When gallia [R-3c] (corundum structure, (0001)[1-100] shear, all other stress components relaxed) is calculated with DFT (r2SCAN), the shortest Ga-O distance (among the unstrained crystal's neighbours, at the highest stress) is 1.88 Å and the longest Ga-O distance (among the unstrained crystal's neighbours, at the highest stress) is 2.56 Å.